Computed values

monoclinic ZrO2(-111) hydroxylated to 4.5 bridged OH groups/nm², surface Zr atom (bonded to 6 O, and to N of the adsorbate; 1.5 Å below the adsorbate-free surface's top heavy atom) beside intact adsorbed SiMe2(NMe2)2, 0.75 nm⁻² coverage | r2SCAN+rVV10 (remark: a bond of the surface opens) | shortest bond length Zr-O: 2.04 Å | longest bond length Zr-O: 2.36 Å | bond length Zr-N (to the adsorbate): 2.65 Å